## NbTaWZn (I4/mmm, #139)
WC results
remark: doubtful: it includes the strain energy of another functional's geometry
ΔH_mix relative to Nb2WZn (P4/mmm) and Ta2WZn (P4/mmm): 0.116 meV atom⁻¹